interstitial H near the a-HfO2/a-In3GaZn2O8 interface, d = 6.2 Å from interface 2 into a-HfO2, bonding: 1 O (q = +1), 3 Hf (q = -1) by HSE06 (remark: one site in one model) → total spin magnetization in charge state +1 0.00 μ_B, H–O bond length, the shortest bond of the H atom, in charge state +1 0.988 Å, q_IAO(H), charge state +1 0.36 e
N2H4* on PhEt-covered Mo(110) (1.1 PhEt nm⁻²), 1.75 nm² cell, PhEt: ethylbenzene by rev-vdW-DF2 → adsorbate net charge from Bader charge analysis 0.00 e, Δφ on adsorption -0.48 eV, maximum harmonic vibrational wavenumber of the adsorbate 3326 cm-1